DFT results

TaWNb in Amm2 | DFT-LDA (remark: doubtful: it includes the strain energy of another functional's geometry) | enthalpy of formation -0.03 eV atom⁻¹